At the HSE06+D3 level, GaAlSb2 in R3m shows a magnetic moment of 0.00 μB per atom.
At the DFT-r2SCAN level, perovskite GdTiO₃ shows a maximum local magnetic moment of 6.80 Bohr magnetons, a Js of 1.19 T and an energy change from FM to the most stable non-FM ordering of -35 meV per magnetic atom. When it is measured, the saturation moment per atom is 1.16 μB (at high field, magnetization).
At the DD-RSH-CAM with spin-orbit coupling level, ZnSiAs₂ in P4̄m2 shows a calculated DD-RSH-CAM Eg(min. direct) − Eg(fundamental) of 0.14 eV.
At the DFT-r2SCAN level, ZnBe2O3 in I-4m2 (temperature: 300) shows a κL along c at 300 K (r2SCAN-BTE) of 27.35 W m-1 K-1.
According to r²SCAN+rVV10, MgAl2GeAs4 in I-4 has a magnetic moment of 0.00 μB per atom.
According to r²SCAN+rVV10, the LiVCl₆(022̄1) surface in R3̄ (remark: perhaps lowered by a distortion) has a surface energy γ of 0.31 J/m².
According to r²SCAN+rVV10 with the gap of HSE06, with independent particles, Ag2ZnI4 in I-4 has a film extinction coefficient at 193 nm of 1.18 and an index of refraction of the film at 193 nm of 2.46.
According to DFT-r2SCAN, zinc-blende GeSi in F4̄3m has a B0 of 84 GPa.
At the DD-RSH-CAM with spin-orbit coupling level, InS in Pbca shows a calculated DD-RSH-CAM Eg(min. direct) − Eg(fundamental) of 0.14 eV.
At the ensemble Monte Carlo (on r²SCAN's valleys corrected by HSE06) level, In₂TeSe₄ in I4/m (remark: with couplings borrowed from higher states) shows a (v_peak − vd(2E_peak))/v_peak for electrons of 20 %, a peak electron drift velocity of 0.74 10⁷ cm/s, a field required for 90% of maximum electron velocity of 46 kV/cm, an electron drift mobility in the field direction from Monte Carlo simulation of 200 cm² V⁻¹ s⁻¹, a threshold field Eth for peak electron velocity of 68 kV/cm and an average electron energy at 100 kV/cm of 0.231 eV.
At the vdW-DF-cx level, CaLaGa₄ in P6/mmm shows a volumetric mass density of 5.56 g/cm^3, a formation energy ΔEcp relative to the most competing phases of 23 meV atom⁻¹ and a N(EF) of 0.48 per eV per atom.
According to DFT-r2SCAN, Ca₅SnGeTe₃ in Amm2 has a volumetric mass density of 4.20 g/cm^3, a formation energy ΔEcp relative to the most competing phases of 41 meV atom⁻¹, an E_coh per atom of 3.85 eV per atom and a N(EF) of 0.16 per eV per atom.
According to DFT-r2SCAN, Sn₅SbAs₄ in R3̄m has a B0 of 65 GPa.
According to DFT-r2SCAN, the (100) surface of HfZrO in P21/c has a surface energy γ of 1.86 J/m².
At the Boltzmann equation in PET-OMat, on a structure that the potential relaxed and DFT didn't level, Tl₃MnO₄ in P6₃ (temperature: 300) shows an average phonon linewidth as a percentage of frequency at 300 K from a BTE calculation with a machine learning potential (MLP) of 9.05 %.
At the r²SCAN's bands fitted to HSE06's (with spin-orbit coupling) level, Ge₄SiTe₅ in R3m (temperature: 600, bands: hse06, carriers: electrons, doping: 19) shows an Eg used (HSE06+SOC) of 0.46 eV.